According to r²SCAN ΔSCF, oxygen replacing fluorine neighboring the fluorine self-interstitial (O_F–F_i) in CaF2 (calcium fluoride) (#225) (charge 0, atom: F with 1 O at 1.48 Å and 3 Ca at 2.46 to 2.47 Å, part of the defect) (remark: such values missed their lab check, which had only other elements; the ground state's spin is unsure) has a F 1s initial-state CLS vs. defect-free bulk of 3.33 eV.
At the r²SCAN ΔSCF on r²SCAN+rVV10 geometries level, an F atom (in ClF; bonded to Cl) of reacted ClF3 (split into ClFO (with O from the slab, with no bond to the surface) and 2 × F (on Si)) on SiO2 (amorphous, dried, strained and exposed Si, free OH: 1.4/nm²) (coverage 0.69 per nm²) (remark: not checked against measurements; one small patch, and a learned potential made the glass; the surface is metastable, as it has a lower form; other products may be lower) shows an initial-state part of the F 1s BE shift, referenced to F bonded to Cl in gaseous ClF3, mean over 3 such atoms of 0.53 eV.